DFT results

crystal; space group; system; method; remark; result
Mn7FeAl8; I4/mmm; near configuration; PBEsol; -; "N(E) within ~0.4 eV of EF 0.860 states/eV per atom; near-EF spin polarization -64.86 %; total magnetic moment per cell 27.14 μB; largest atomic spin magnetic moment 2.163 μB"
L12 TaCo3; -; In-on-Co substitution, site fraction 1/24; LDA; -; N(E) within ~0.4 eV of EF 1.044 states/eV per atom
PuPb2; I41/amd; neutral C interstitial, 24-atom cell; SOGGA11; -; "N(E) within ~0.4 eV of EF 2.203 states/eV per atom; near-EF spin polarization 75.08 %; total magnetic moment per cell 42.33 μB; largest atomic spin magnetic moment 5.291 μB"
ScZnIn2; Cmcm; neutral H interstitial, 32-atom cell; HSE06; -; N(E) within ~0.4 eV of EF 0.330 states/eV per atom
LaCo4Al; P-6m2; Zr-on-La substitution, site fraction 1/6; r²SCAN; -; "N(E) within ~0.4 eV of EF 0.872 states/eV per atom; near-EF spin polarization -48.37 %; total magnetic moment per cell 31.34 μB; largest atomic spin magnetic moment 1.796 μB"
Sn3Si4C3; P1; neutral O interstitial, 30-atom cell; AM05; -; N(E) within ~0.4 eV of EF 0.172 states/eV per atom
HfZrN2; P-6m2; -; HSE06; -; N(E) within ~0.4 eV of EF 0.201 states/eV per atom
Y2RhAl8; P4/mmm; Zn-on-Al substitution (site 3 of 3), with 12.5% zinc; r2SCAN+D3(BJ)-ATM; -; N(E) within ~0.4 eV of EF 0.274 states/eV per atom
Sc3Ni4Ge4; Immm; Si-on-Ge substitution (9-fold site), site fraction 1/12; PBEsol; -; N(E) within ~0.4 eV of EF 0.556 states/eV per atom
Pt3Ag2; P1; -; HSE12; -; N(E) within ~0.4 eV of EF 0.496 states/eV per atom
Ti2Ga5; P4/mbm; neutral antisite Ga on the Ti sublattice, 42-atom host supercell; mBEEF; -; N(E) within ~0.4 eV of EF 0.489 states/eV per atom
La3CSb; P63/mmc; -; r2SCAN+rVV10; -; N(E) within ~0.4 eV of EF 0.780 states/eV per atom
Ba2GaBi5; I4mm; In-on-Ga substitution, site fraction 1/4; r²SCAN; doubtful; N(E) within ~0.4 eV of EF 0.442 states/eV per atom
Cu3AsS4; P-43m; Cd-on-As substitution, site fraction 1/4; r²SCAN; -; N(E) within ~0.4 eV of EF 0.442 states/eV per atom
Ta6Nb6PdPt3; R3; -; r²SCAN; -; "N(E) within ~0.4 eV of EF 0.972 states/eV per atom; ΔE_mix vs. R32 Ta3Nb3Pt2 and R32 Ta3Nb3Pd2 0.011 meV per atom"
Ba3Ir4In4; I-42m; neutral Ir-site vacancy, 33-atom host supercell; r²SCAN; -; N(E) within ~0.4 eV of EF 0.626 states/eV per atom
Zr2ZnPd8Ag; I4mm; far pair; r2SCAN+SOC; -; N(E) within ~0.4 eV of EF 0.200 states/eV per atom
Ti4MoIr3; I4/mmm; neutral Ti vacancy, 32-atom cell; PBEsol; -; N(E) within ~0.4 eV of EF 0.454 states/eV per atom
La2Ni2Ga; C2/c; -; BEEF-vdW; -; N(E) within ~0.4 eV of EF 0.774 states/eV per atom
Nb2MoVS8; Pmm2; -; HSE06+D3(BJ); -; "N(E) within ~0.4 eV of EF 0.150 states/eV per atom; near-EF spin polarization -8.16 %; largest atomic spin magnetic moment 1.417 μB"
Hf2PdZnGe2; Pmc21; -; HSE06; -; N(E) within ~0.4 eV of EF 0.422 states/eV per atom
Pd6CuGa; P4/mmm; neutral N interstitial, 32-atom cell; HSE06; doubtful: the cells may differ in a second way, such as a distortion that only some of them made, so their differences needn't come from the stated change; N(E) within ~0.4 eV of EF 0.559 states/eV per atom
B20 PtAl; -; Ag-on-Pt substitution, site fraction 1/16; rev-vdW-DF2; -; N(E) within ~0.4 eV of EF 0.127 states/eV per atom
YRhAl5; P4/mmm; -; HISS; -; "N(E) within ~0.4 eV of EF 0.217 states/eV per atom; G_VRH 76.14 GPa; Young's modulus (Voigt–Reuss–Hill average) 184.1 GPa; elastic stiffness c11 214.1 GPa; elastic stiffness c12 43.24 GPa; elastic stiffness c13 54.00 GPa"